{"compound": "Co2NiGaN", "space_group": "P4/mmm", "method": "r²SCAN", "enthalpy of formation [eV atom⁻¹]": -0.09}
{"compound": "SbBrF8", "space_group": "Pcca", "method": "r2SCAN+rVV10", "enthalpy of formation [eV atom⁻¹]": -1.89, "observed": "SbBrF8 (phase not stated): formation enthalpy = -1773 kJ/mol"}
{"compound": "Ti8NiAg3", "space_group": "P4/mmm", "method": "r²SCAN", "magnetization M [Bohr magnetons per atom]": 0.00}
{"compound": "C24H42As2Br2Pd", "space_group": "P-1", "method": "r2SCAN+rVV10", "electric field gradient (EFG) Vzz at arsenic nuclei [×10²¹ V/m²]": -13.4, "asymmetry parameter η of the As EFG tensor": 0.13, "magnitude of CQ(As) [MHz]": 101, "highest As NQR frequency [MHz]": 50.6, "electric field gradient (EFG) Vzz at bromine nuclei [×10²¹ V/m²]": 40.1, "asymmetry parameter η of the Br EFG tensor": 0.12}
{"compound": "Mg2NpRb3S6", "space_group": "#12", "method": "r2SCAN+rVV10", "hole effective mass at 13° from [10−1] [m₀]": 7.1, "hole effective mass along b [m₀]": 7.7, "valence-band hole effective mass at an angle of 20° to the reciprocal axis a* [m₀]": 19}
{"compound": "AlC3Sc3", "space_group": "#62", "method": "r²SCAN", "electron effective mass me* along the b direction [m₀]": 0.13, "conduction-band effective mass along c [m₀]": 0.80, "electron effective mass along the a axis [m₀]": 1.3}
{"compound": "LuO6Rb3Sb2", "space_group": "#164", "method": "r2SCAN shifted to the HSE06 gap", "refractive index extrapolated to infinite wavelength": 1.87, "electronic dielectric constant": 3.48, "589 nm refractive index": 1.92, "birefringence in the long-wavelength limit": 0.072, "optical birefringence at 589 nm": 0.088, "Abbe coefficient": 22}
{"compound": "PtI3", "space_group": "C2/c", "method": "r2SCAN+rVV10 shifted to the HSE06 gap", "refractive index extrapolated to infinite wavelength": 3.56, "electronic dielectric constant": 12.7, "589 nm refractive index": 3.75, "birefringence in the long-wavelength limit": 0.635, "optical birefringence at 589 nm": 0.433, "direct absorption onset at α = 1 μm⁻¹ [eV]": 1.29}